{"formula": "Sc2MgZn16", "sg": "R3m, #160", "xc": "r2SCAN meta-GGA", "Fermi-level density of states [per eV per atom]": 0.25}
{"formula": "Ag4Al7", "sg": "Cm, #8", "xc": "r2SCAN meta-GGA", "Fermi-level density of states [per eV per atom]": 0.30}
{"formula": "CsCdBi", "sg": "P4/nmm, #129", "xc": "r2SCAN+rVV10", "Fermi-level density of states [per eV per atom]": 0.12}
{"formula": "H2I3", "sg": "Fdd2, #43", "xc": "r2SCAN+rVV10", "Fermi-level density of states [per eV per atom]": 0.49}